{"compound": "unsupported (001) thin film of β-phase (C2/m) Ga₂O₃ with a thickness of 4 cation layers", "system": "Miller indices referred to a 12.2 × 3.0 × 5.8 Å cell, clean surface", "method": "r2SCAN+rVV10", "remark": "not checked against measurements; it may have no barrier to the lower form; only metastable", "mean cation Bader charge Q_B in cation layer 1 from the higher-vacuum-level side [e]": 1.89, "mean cation Bader charge Q_B in cation layer 2 from the higher-vacuum-level side [e]": 1.95, "mean cation Bader charge Q_B in cation layer 3 from the higher-vacuum-level side [e]": 1.95, "mean cation Bader charge Q_B in cation layer 4 from the higher-vacuum-level side [e]": 1.88}
{"compound": "M-phase (P21/c) HfO₂ (011) film with 8 layers of metal ions and vacuum on both sides", "system": "clean slab with optimized in-plane lattice vectors, areas as cleaved", "method": "r2SCAN+rVV10", "remark": "not checked against measurements", "⟨q_Bader⟩ of cations in cation layer 1 (surface layer = 1, average of both faces) [e]": 2.58, "⟨q_Bader⟩ of cations in cation layer 2 (surface layer = 1, average of both faces) [e]": 2.64, "⟨q_Bader⟩ of cations in cation layer 3 (surface layer = 1, average of both faces) [e]": 2.65, "⟨q_Bader⟩ of cations in cation layer 4 (surface layer = 1, average of both faces) [e]": 2.65}